Simulation summary

Compound; Case; Method; Result
Al(C2H5)(CH3)2···Al(C2H5)2Cl product complex formed by gas-phase ligand exchange between Al(CH3)2Cl and Al(C2H5)3; 2S+1 = 1; ωB97X-D3(BJ); "entropy at 298 K and 1 bar relative to the separated reactants -203.9 J/(mol K); Al-Al distance (additional bond between the two reactants) 2.78 Å; Al-Al Mayer bond order (additional bond between the two reactants) 0.12; C-Al distance (additional bond between the two reactants) 2.12 Å; C-Al Mayer bond order (additional bond between the two reactants) 0.62; total Hirshfeld charge on the first reactant's atoms 0.12 e"
reactant complex of the gas-phase protolysis CuCl + (CH3)3CNH2 → Cu((CH3)3CNH) + HCl; 2S+1 = 1; ωB97X-D3(BJ); "entropy at 298 K and 1 bar relative to the separated reactants -153.2 J/(mol K); total Hirshfeld charge on the first reactant's atoms -0.24 e"
initial complex formed between ZrCl4 and H2O2 in the gas phase before protolytic cleavage to Zr(OOH)Cl3 and HCl; 2S+1 = 1; ωB97X-D3(BJ); "entropy at 298 K and 1 bar relative to the separated reactants -142.5 J/(mol K); total Hirshfeld charge on the first reactant's atoms -0.15 e"
the reactant complex of the gas-phase abstraction Ru(CH3)Cp(CO)2 + OH → Ru(CH2)Cp(CO)2 + H2O; doublet; ωB97X-D3(BJ); "entropy at 298 K and 1 bar relative to the separated reactants -112.4 J/(mol K); total Hirshfeld charge on the first reactant's atoms 0.04 e; net spin population on the first reactant's atoms 0.04"
intermediate in the gas-phase formation of TaHF4 and BH2F from TaF5 and BH3 via ligand exchange; in the singlet state, with the new bonds and those yet to be cleaved; ωB97X-D3(BJ); "entropy at 298 K and 1 bar relative to the separated reactants -140.7 J/(mol K); Ta-B distance (additional bond between the two reactants) 2.61 Å; Ta-B Mayer bond order (additional bond between the two reactants) 0.20; total Hirshfeld charge on the first reactant's atoms 0.11 e"
product complex for the gas-phase protonolysis reaction SiCl(CH3)3 + N2H4 → Si(CH3)3(NHNH2) + HCl; 2S+1 = 1; ωB97X-D3(BJ); "entropy at 298 K and 1 bar relative to the separated reactants -146.7 J/(mol K); total Hirshfeld charge on the first reactant's atoms -0.22 e"
an intermediate of the gas-phase ligand exchange Pt(acac)2 + Si2H6 → PtH(acac) + CH3C(O)CHC(CH3)OSiH2SiH3; "singlet, whose only reacting bonds are the old Pt-O and the new Pt-H; acac: acetylacetonate"; ωB97X-D3(BJ); "entropy at 298 K and 1 bar relative to the separated reactants -149.0 J/(mol K); Pt-Si distance (additional bond between the two reactants) 2.30 Å; Pt-Si Mayer bond order (additional bond between the two reactants) 0.95; total Hirshfeld charge on the first reactant's atoms 0.13 e"
intermediate in the Rh(SiH3)(CO)2 + SiH3CH2CHCH2 channel of the gas-phase Rh(CH2CHCH2)(CO)2 + Si2H6 reaction; singlet state, reacting bonds present: old Rh–C and new Rh–Si only; ωB97X-D3(BJ); "entropy at 298 K and 1 bar relative to the separated reactants -175.2 J/(mol K); Rh-Si distance (additional bond between the two reactants) 2.38 Å; Rh-Si Mayer bond order (additional bond between the two reactants) 0.77; total Hirshfeld charge on the first reactant's atoms 0.25 e"
reactant complex of the gas-phase abstraction Pt(CH3)3Cp + OH → Pt(CH2)(CH3)2Cp + H2O; in the doublet electronic state; ωB97X-D3(BJ); "entropy at 298 K and 1 bar relative to the separated reactants -128.0 J/(mol K); total Hirshfeld charge on the first reactant's atoms 0.03 e; net spin population on the first reactant's atoms 0.04"
intermediate in the gas-phase formation of Al(C2H5)(CH3)Cl and Al(C2H5)2(CH3) from Al(CH3)2Cl and Al(C2H5)3 via ligand exchange; in the singlet state, with the new bonds and those yet to be cleaved; ωB97X-D3(BJ); "entropy at 298 K and 1 bar relative to the separated reactants -212.7 J/(mol K); Al-Al distance (additional bond between the two reactants) 2.53 Å; Al-Al Mayer bond order (additional bond between the two reactants) 0.23; total Hirshfeld charge on the first reactant's atoms -0.04 e"
intermediate of the gas-phase ligand exchange RuCp2 + Al(CH3)3 → Ru(CH3)Cp + Al(CH3)2Cp; in the singlet state, with the new bonds and those yet to be cleaved; ωB97X-D3(BJ); "entropy at 298 K and 1 bar relative to the separated reactants -166.5 J/(mol K); Ru-Al distance (additional bond between the two reactants) 2.76 Å; Ru-Al Mayer bond order (additional bond between the two reactants) 0.15; Ru-H distance (additional bond between the two reactants) 2.12 Å; Ru-H Mayer bond order (additional bond between the two reactants) 0.12; total Hirshfeld charge on the first reactant's atoms 0.21 e"
product complex of the gas-phase ligand exchange Al(CH3)2Cl + AlCl3 → Al(CH3)Cl2 + Al(CH3)Cl2; 2S+1 = 1; ωB97X-D3(BJ); "entropy at 298 K and 1 bar relative to the separated reactants -172.4 J/(mol K); Al-Cl distance (additional bond between the two reactants) 2.27 Å; Al-Cl Mayer bond order (additional bond between the two reactants) 0.67; total Hirshfeld charge on the first reactant's atoms -0.09 e"